DFT results

Within DFT (r2SCAN), an iron-for-niobium substitution in B-Nb2O5 (1 in 8) is found to have a net spin moment of the cell of 3 μB and a largest spin moment on one atom of 2.029 μB.
Within DFT (LDA), the (101) Fe1 Ti4 surface [I4/m, tetragonal] (11.0 Å film) is found to have a work function of 3.23 eV.
A neutral B interstitial in MnFe5Co2 [I4/mmm] (32-atom cell, from the pure elements) was studied in DFT (PBEsol), where its formation energy equals 1.16 eV.
The (110) surface of ScZr4Cu [P4/mmm] (8.9 Å film) was studied in DFT (PBEsol), where its density of states within about 0.2 eV of the Fermi level equals 1.444 states/eV per atom.
Within DFT (LDA), an iridium-for-cobalt substitution (8-fold site) in Al8 Co3 Cu2 [Cmmm, orthorhombic] (1 in 6) (remark: doubtful: it includes the strain energy of another functional's geometry) is found to have a substitution energy of -0.82 eV.
C3 La1 Se3 Y5 [Cm, monoclinic] was studied in PET-OMat-S (machine-learned potential), where its bulk modulus equals 91 GPa.
A copper-for-nickel substitution in Hf1 Ni2 Si2 [I4/mmm, tetragonal] (25% Cu) was studied in hybrid DFT (HSE06), where its density of states within about 0.4 eV of the Fermi level equals 0.298 states/eV per atom.
C1 Hf3 Si1 Ta1 [Aem2, orthorhombic] was studied in DFT (PBEsol), where its elastic Debye temperature equals 397.7 K.
A neutral S vacancy in NaRhS2 [R-3m] (28-atom cell) was studied in evGW0@PBEsol, where its calculated widest gap near the Fermi level equals 1.499 eV and its calculated gap between filled and empty levels equals 1.499 eV.
Within EAM (force field), Au2 Cu1 Ti1 [P4/mmm, tetragonal] (remark: doubtful: it relaxed to a cell whose proportions differ from the given one's by over 8%) is found to have a shear modulus (Hill average) of 22.04 GPa, a Young's modulus (Hill average) of 62.31 GPa, an elastic constant C11 of 146.1 GPa, an elastic constant C12 of 95.77 GPa, an elastic constant C13 of 118.9 GPa and an elastic constant C33 of 122.5 GPa.
the (100) Ga1 Hf1 V1 surface [P4/nmm, tetragonal] (7.4 Å film) was studied in HISS (remark: doubtful: it includes the strain energy of another functional's geometry), where its surface energy equals 2.46 J/m².
Within DFT (r2SCAN), Au1 Ga3 Sc2 [P3m1, trigonal] is found to have a lattice constant a of 4.324 Å, a lattice constant c of 6.775 Å, a density of 7.508 g/cm³, a mean distance to the nearest neighbour of 2.661 Å and a shortest distance between two atoms of 2.564 Å.
Within DFT (PBEsol), the (001) Ge1 S2 Sc3 surface [Immm, orthorhombic] (11.2 Å film) is found to have a surface energy of 1.22 J/m².
Within PBEsol+D3(BJ), the (010) Au2 Ba1 Ge1 Te4 surface [I222, orthorhombic] (15.9 Å film) is found to have an electron affinity of 4.61 eV.
A neutral Ba vacancy in Ba2CdTeO6 [Fm-3m] (30-atom cell) was studied in DFT (r2SCAN), where its net spin moment of the cell equals 2 μB and its largest spin moment on one atom equals 0.197 μB.
A (010)-oriented slab of Fe1 Pd5 (about 11 Å thick, with Pt for the outermost Pd) was studied in hybrid DFT (HSE06), where its spin polarisation near the Fermi level equals -41.77 % and its largest spin moment on one atom equals 3.823 μB.